Calculated properties

compound; symmetry; case; method; remark; result
(10-11)-oriented rhombohedral FeNi6 surface; R-3, no. 148; 4.1 Å film; HISS; doubtful: it includes the strain energy of another functional's geometry; surface energy σ 1.76 J/m2
monoclinic Hf4NO; P21/c, no. 14; -; HSE06 hybrid DFT; -; density of electronic states g(E) within roughly 0.4 eV on either side of the Fermi level 0.326 states/eV per atom
Mg3Cd2Zn2O7; Cm; neutral Zn vacancy (site 1 of 2), 42-atom cell; BLYP; -; "net spin magnetic moment per cell 1.998 Bohr magnetons; highest spin magnetic moment among all atomic sites 0.331 Bohr magnetons"
Sc5Pt4Sn; P4/mmm; -; PET-OMat-S (machine-learned potential); -; mean atomic volume 19.1 Å³ per atom
monoclinic BiMnS2; C2/m, no. 12; -; r2SCAN meta-GGA; -; calculated energy band gap 0.00 eV
SrScCuTe3; P21/m; (010) surface, 4.2 Å film; r²SCAN+rVV10; -; calculated energy band gap 2.04 eV
YNiGa; Pnma; -; HSE06 hybrid DFT; -; density of electronic states g(E) within roughly 0.4 eV on either side of the Fermi level 0.510 states/eV per atom
cubic C (carbon); Fd-3m, no. 227; (1 1 1) surface plane, 6.2 Å film, hydrogen-capped; optB88-vdW; -; CBM depth below vacuum 1.34 eV
Ga2STe2; Imm2; (100) surface, 12.3 Å film; r2SCAN meta-GGA; -; VBM depth below vacuum 5.72 eV
NpI3; Cmcm; sheet, 2 layers; HSE06+D3(BJ); -; highest spin magnetic moment among all atomic sites 3.878 Bohr magnetons
tetragonal Br2HK; I4/mcm, no. 140; S on the Br site, 1 in 16; r²SCAN+rVV10; -; substitutional energy 2.31 eV
orthorhombic MgAl2O4 (magnesium aluminum oxide); Cmcm, no. 63; Se on the Al site, 1 in 12; DFT (PBEsol); -; net spin magnetic moment per cell 1 Bohr magnetons
MgZn5SeTe5; P1; Hg substituting for Zn (site 1 of 5), 1 in 10; DFT-LDA; doubtful: it includes the strain energy of another functional's geometry; substitutional energy 0.45 eV
rhombohedral CN3Nb2Zr2; R3m, no. 160; -; SevenNet-0 (machine-learned potential); -; bulk modulus 272 GPa
orthorhombic Ag6Al6LaY2; Fmmm, no. 69; -; r2SCAN meta-GGA; -; "theoretical density 6.083 g/cm^3; mean nearest-neighbour (NN) spacing 2.725 Å; lattice parameter a 6.014 Å; unit-cell edge length b 11.37 Å; c 17.97 Å; mean separation ⟨d⟩ between yttrium and its 16 closest neighbors 3.409 Å"
monoclinic GeO6Si2; Cm, no. 8; -; DFT (PBEsol); -; mean atomic volume 8.8 Å³ per atom
monoclinic AuCrSe4; P2/m, no. 10; neutral Au antisite on the Se site (next to 2 Cr and 1 Se), 24-atom cell, from the pure elements; HSE06 hybrid DFT; doubtful: it includes the strain energy of another functional's geometry; formation energy 1.43 eV
Fe3CoAl4; P4/mmm; Pb substituting for Al (next to 4 Co and 4 Fe), 1 in 16; DFT (PBEsol); -; substitutional energy 3.11 eV
hexagonal BeLa3LuS7; P63, no. 173; -; DFT (PBEsol); -; E_form -1.93 eV/atom
orthorhombic CZGS; -; -; PET-OMAD-S (machine-learned potential); -; mean atomic volume 18.2 Å³ per atom
monoclinic AsGa2In4P5; Cm, no. 8; S on the P site (site 2 of 5), 1 in 15; r2SCAN meta-GGA; doubtful; substitutional energy 0.33 eV
Mg3RuZn8; P3m1; Cd substituting for Mg (next to 1 Mg, 3 Ru and 12 Zn), 1 in 9; HSE06 hybrid DFT; -; substitutional energy 0.68 eV
tetragonal Ca2Pt4Sn3Zn; P-4m2, no. 115; neutral Pt monovacancy (site 2 of 3), 30-atom cell; DFT (PBEsol); -; density of electronic states g(E) within roughly 0.4 eV on either side of the Fermi level 0.473 states/eV per atom
Bi2Si3O9; P63/m; -; BEEF-vdW; -; "calculated largest eigenvalue gap in the neighborhood of the Fermi level 4.082 eV; calculated E_LUMO − E_HOMO 4.082 eV"